Calculated properties

- tetragonal Rb2PuO4 [I4/mmm, #139]: r²SCAN maximum local moment m_max 1.90 μB, spontaneous magnetization 0.00 T
- hexagonal NbMn6P4 [P-6m2, #187]: LDA theoretical density 7.39 g cm⁻³, electronic DOS g(EF) 1.03 per eV per atom
- monoclinic BiVO4 (bismuth orthovanadate) [C2, #5]: PBE net magnetic moment μ 0.00 μ_B/atom
- orthorhombic K3BP2 [Immm, #71]: HSE06 calculated lowest direct bandgap 2.60 eV